First-principles data

According to LDA, the (010) face of Sc6SiSe5 (C2/m) (11.5 Å thick film) (remark: doubtful: it includes the strain energy of another functional's geometry) has a surface energy per unit area of 1.07 J/m2. At the BEEF-vdW level, the (100) surface of La3Cu (Imm2) (7.2 Å film) (remark: doubtful: it includes the strain energy of another functional's geometry) shows a surface energy per unit area of 0.89 J/m2.